DFT results

Within HSE06, La incorporated on the Hf sublattice complexed with a vacancy on the O sublattice (La_Hf–V_O) in baddeleyite-type HfO2 (charge -2, spin 1/2, on the O site with 3 Hf at a mean 2.08 Å, about C1 symmetry, nucleus: Hf with 6 O at 2.13 to 2.44 Å, with the most spin) (remark: hardly checked against measurements for such a metal; the orbital term is left out, and may be large; the isotropic part lacks core polarization) is found to have a principal ¹⁷⁷Hf hyperfine value (smallest in size) of 69.2 MHz, a principal ¹⁷⁷Hf hyperfine value (middle in size) of 92.5 MHz and a principal ¹⁷⁷Hf hyperfine value (largest in size) of 100 MHz.